DFT results

r2SCAN run on Bi1 Hf1 [Pnma] finished: calculated density = 12.42 g cm⁻³, energy above the lowest-energy combination of other phases = 65 meV/atom, cohesive energy = 4.51 eV/atom, density of states at the Fermi energy = 0.76 per eV per atom